First-principles data

Au9InSn2 [P2]
functional: PBEsol
density of states within about 0.4 eV of the Fermi energy: 0.296 states/eV per atom